Calculated properties

compound  symmetry  case  theory  remark  result
Zn2Cd2SeTe3  No. 160  -  GGA-PBE  -  volume 31.2 Å³ per atom
t-Te  -  -  GGA-PBE  doubtful  mean nearest-neighbour (NN) spacing 2.909 angstrom
AgAl3  No. 12  +1.6% (001) biaxial strain, out-of-plane dimension fixed  GGA-PBEsol  -  elastic strain energy 4.941 meV/atom; average in-plane normal stress (+ tensile, − compressive) 2.981 GPa
SnGe6Pb  No. 156  +2.25% biaxial strain parallel to (0001)  SevenNet-0 (machine-learned potential)  -  volume 28.5 Å³ per atom